Simulation summary

Calculations on orthorhombic PbVBO<sub>4</sub> in Pnma, no. 62 (temperature: 300) with Boltzmann equation in PET-OMat, on a structure that the potential relaxed and DFT didn't yield a share of the lattice thermal conductivity that is tunnelling between modes at 300 K by the Boltzmann equation in a learned potential of 8.03 %, a share of the heat-carrying phonons' scattering that is by four-phonon collisions at 300 K by the Boltzmann equation in a learned potential of 5.9 %, a free path beyond which half of the heat is carried at 300 K by the Boltzmann equation in a learned potential of 40.7 nm, a lattice thermal conductivity along a at 300 K by the Boltzmann equation in a learned potential of 2.75 W/(m K), a lattice thermal conductivity along b at 300 K by the Boltzmann equation in a learned potential of 3.78 W/(m K) and a lattice thermal conductivity along c at 300 K by the Boltzmann equation in a learned potential of 3.59 W/(m K).
Calculations on Ir4Ge5Te3 in P1 with Meep, on r2SCAN yield a contrast of the mask's dense lines of 92.5 % and a mask's difference in best focus between two pitches of 8.9 nm.
Calculations on monoclinic LuCu<sub>6</sub>Ta<sub>7</sub>O<sub>22</sub> in C2, no. 5 (temperature: 300) with Boltzmann equation in r2SCAN+U yield a mean lattice thermal conductivity in r2SCAN+U at 300 K of 1.99 W/(m K), a lattice thermal conductivity in its worst direction at 300 K by the Boltzmann equation in r2SCAN+U of 1.59 W/(m K), a ratio of the best direction's lattice thermal conductivity to the worst's at 300 K by the Boltzmann equation in r2SCAN+U of 1.42, a mean width of the phonons, as a share of their frequency, in r2SCAN+U at 300 K of 3.3 % and a share of the lattice thermal conductivity that is tunnelling between modes at 300 K by the Boltzmann equation in r2SCAN+U of 40.37 %.
Calculations on tetragonal BiThNSe<sub>2</sub> in P4/nmm, no. 129 (temperature: 600, bands: hse06, carriers: electrons, doping: 19) with AMSET without the carriers' screening of phonons (r2SCAN's bands fitted to HSE06's, with spin-orbit coupling) yield a mobility of electrons at 600 K by AMSET of 96 cm²/(V s), a mobility of electrons at 600 K by AMSET along the second-best axis of 144 cm²/(V s), a share of polar phonons in the pure crystal's scattering of electrons at 600 K of 93 %, a rate at which polar phonons scatter electrons in the pure crystal at 600 K of 120.1 per ps, a mobility with 10¹⁹ electrons per cm³ at 600 K by AMSET of 94 cm²/(V s) and a conductivity with 10¹⁹ electrons per cm³ at 600 K by AMSET of 164 S/cm.
Calculations on monoclinic Cu<sub>2</sub>CdGeTe<sub>2</sub>S<sub>2</sub> in C2, no. 5 with DFT-r2SCAN yield a bulk modulus of 62 GPa.
Calculations on triclinic CaMn<sub>4</sub>O<sub>5</sub> in P-1, no. 2 with r2SCAN+U yield a formation energy of -2.22 eV/atom.
Calculations on cubic Tm in Fm-3m, no. 225 with DFT-r2SCAN yield a share of the positive part of the expansion at 300 K that modes with a negative Grüneisen parameter cancel, by r2SCAN of 4 % and a mean linear thermal expansion at 300 K in the full quasi-harmonic approximation by r2SCAN of 9.3 10⁻⁶/K. As measured, Tm (hcp, P63/mmc) has a linear thermal expansion coefficient of 13.3 10⁻⁶/K (297 K, polycrystalline average).
Calculations on tetragonal Ca in I4/mmm, no. 139 with DFT-r2SCAN yield a density of 1.54 g/cm³, an energy above competing phases of 16 meV/atom and a states at Fermi level of 1.47 per eV per atom. Experiment gives Ca (cubic, Fm-3m) a density of 1.54 g/cm³.
Calculations on tetragonal AgCuIn<sub>2</sub>S<sub>4</sub> in I-4, no. 82 with DFT-r2SCAN yield a shear modulus of 20 GPa and a Young's modulus of 55 GPa.
Calculations on CuTcO4 in Cmcm (temperature: 600, bands: hse06, carriers: holes, doping: 19) with AMSET without the carriers' screening of phonons (r2SCAN's bands fitted to HSE06's, with spin-orbit coupling) yield a mobility of holes at 600 K by AMSET of 3 cm²/(V s), a mobility of holes at 600 K by AMSET along the second-best axis of 3 cm²/(V s), a share of polar phonons in the pure crystal's scattering of holes at 600 K of 96 %, a rate at which polar phonons scatter holes in the pure crystal at 600 K of 213.2 per ps, a mobility with 10¹⁹ holes per cm³ at 600 K by AMSET of 3 cm²/(V s) and a conductivity with 10¹⁹ holes per cm³ at 600 K by AMSET of 4 S/cm.
Calculations on rhombohedral BaTaNbO<sub>6</sub> in R3, no. 146 with r2SCANh yield a theoretical least direct gap of 5.52 eV, a theoretical band gap with spin-orbit coupling of 5.47 eV, a density of 5.58 g/cm³ and an energy above competing phases of 55 meV/atom.
With r2SCAN+U, we obtain for rhombohedral YFeO<sub>3</sub> in R3c, no. 161 a bulk modulus of 152 GPa.
Calculations on rhombohedral FeO(OH) in R3m, no. 160 with DFT-HSE06 yield a theoretical band gap of 3.63 eV.
With DFT-PBEsol, we obtain for KYO2 in R-3m (window: 120 400) a strongest Raman line between 120 and 400 cm⁻¹ of 352 cm⁻¹, a scattering efficiency of the strongest Raman line between 120 and 400 cm⁻¹ of 78.6 10⁻⁹ per cm and steradian, a scattering efficiency of all the Raman lines between 120 and 400 cm⁻¹, longitudinal ones aside of 78.6 10⁻⁹ per cm and steradian, a share of the strongest Raman line between 120 and 400 cm⁻¹ in the spectrum's area of 89 % and a highest vibration at Γ, without the longitudinal shift of 470 cm⁻¹.
Calculations on orthorhombic HoAu in Cmcm, no. 63 with DFT-r2SCAN yield a formation energy of -1.00 eV/atom.
With DFT-r2SCAN, we obtain for trigonal Zn<sub>2</sub>GaAl<sub>3</sub> in P-3m1, no. 164 a ratio of the second-greatest to the greatest of the three principal plasma energies of 1, a share of sunlight that a flat surface absorbs of 10 %, a transmittance of daylight through a film 10 nm thick of 8 %, a plasmonic quality −ε1/ε2 at 633 nm of 1.80, a reflectance at 633 nm of 88 % and a contrast of the reflectance between polarisations at 633 nm of 1 points.